First-principles data

When PtSbSe (P213) (r2SCAN structure) is calculated with LAK, the ballistic-limit conductance per cross-sectional area, current crossing the (001) plane is 0.341 ×10¹⁵ S/m², the ballistic-limit conductance per cross-sectional area, current crossing the (110) plane is 0.323 ×10¹⁵ S/m² and the ballistic-limit conductance per cross-sectional area, current crossing the (111) plane is 0.328 ×10¹⁵ S/m².
When tetragonal TiPt₈ (I4/mmm, tetragonal) is calculated with RPBE (remark: not checked against measurements), the ballistic-limit conductance per cross-sectional area, current crossing the (001) plane is 1.01 ×10¹⁵ S/m², the ballistic-limit conductance per cross-sectional area, current crossing the (100) plane is 0.938 ×10¹⁵ S/m², the ballistic-limit conductance per cross-sectional area, current crossing the (110) plane is 0.929 ×10¹⁵ S/m², the ballistic-limit conductance per cross-sectional area, current crossing the (101) plane is 1.01 ×10¹⁵ S/m², the ballistic-limit conductance per cross-sectional area, current crossing the (111) plane is 1.00 ×10¹⁵ S/m² and the direction-averaged specific Sharvin conductance is 0.972 ×10¹⁵ S/m².
We ran r2SCAN on orthorhombic Hf₂Ni₃Si₄ (Cmce, orthorhombic) (geometry optimized at the r²SCAN level, axis convention a < c < b) and found that its ballistic-limit conductance per cross-sectional area, current crossing the (001) plane is 0.384 ×10¹⁵ S/m², its ballistic-limit conductance per cross-sectional area, current crossing the (100) plane is 0.452 ×10¹⁵ S/m², its ballistic-limit conductance per cross-sectional area, current crossing the (010) plane is 0.242 ×10¹⁵ S/m², its ballistic-limit conductance per cross-sectional area, current crossing the (110) plane is 0.440 ×10¹⁵ S/m², its ballistic-limit conductance per cross-sectional area, current crossing the (101) plane is 0.429 ×10¹⁵ S/m² and its ballistic-limit conductance per cross-sectional area, current crossing the (011) plane is 0.365 ×10¹⁵ S/m².
When orthorhombic Pt₂NiGe (Fmmm, orthorhombic) (structure optimized with r2SCAN, axes chosen so that c > b > a) is calculated with LAK, the ballistic-limit conductance per cross-sectional area, current crossing the (001) plane is 0.162 ×10¹⁵ S/m², the ballistic-limit conductance per cross-sectional area, current crossing the (100) plane is 0.154 ×10¹⁵ S/m², the ballistic-limit conductance per cross-sectional area, current crossing the (010) plane is 0.181 ×10¹⁵ S/m², the ballistic-limit conductance per cross-sectional area, current crossing the (110) plane is 0.180 ×10¹⁵ S/m², the ballistic-limit conductance per cross-sectional area, current crossing the (101) plane is 0.167 ×10¹⁵ S/m² and the ballistic-limit conductance per cross-sectional area, current crossing the (011) plane is 0.179 ×10¹⁵ S/m².
When Ca2MgPt2 (Immm) is calculated with LAK (remark: not checked against measurements), the ballistic-limit conductance per cross-sectional area, current crossing the (111) plane is 0.540 ×10¹⁵ S/m² and the direction-averaged specific Sharvin conductance is 0.508 ×10¹⁵ S/m².
We ran PBEsol on hexagonal LiYGa₄ (P6̄m2, hexagonal) (structure optimized with r2SCAN) and found that its ballistic-limit conductance per cross-sectional area, current crossing the (0001) plane is 0.0863 ×10¹⁵ S/m², its ballistic-limit conductance per cross-sectional area, current crossing the (101̄0) plane is 0.112 ×10¹⁵ S/m², its ballistic-limit conductance per cross-sectional area, current crossing the (112̄0) plane is 0.113 ×10¹⁵ S/m² and its ballistic-limit conductance per cross-sectional area, current crossing the (101̄1) plane is 0.109 ×10¹⁵ S/m².
When hexagonal La₃TiSb₅ (P6₃/mcm, hexagonal) (structure optimized with r2SCAN) is calculated with r2SCAN+SOC (remark: without dispersion, so weakly bound layers or chains may lie too far apart), the ballistic-limit conductance per cross-sectional area, current crossing the (0001) plane is 0.270 ×10¹⁵ S/m², the ballistic-limit conductance per cross-sectional area, current crossing the (101̄0) plane is 0.110 ×10¹⁵ S/m², the ballistic-limit conductance per cross-sectional area, current crossing the (112̄0) plane is 0.113 ×10¹⁵ S/m² and the ballistic-limit conductance per cross-sectional area, current crossing the (101̄1) plane is 0.240 ×10¹⁵ S/m².
We ran HSE06 on Sc3GaC (Pm-3m) (r2SCAN structure) (remark: its Fermi surface is small, so slight doping could change this greatly) and found that its ballistic-limit conductance per cross-sectional area, current crossing the (001) plane is 0.0337 ×10¹⁵ S/m², its ballistic-limit conductance per cross-sectional area, current crossing the (110) plane is 0.0306 ×10¹⁵ S/m² and its ballistic-limit conductance per cross-sectional area, current crossing the (111) plane is 0.0312 ×10¹⁵ S/m².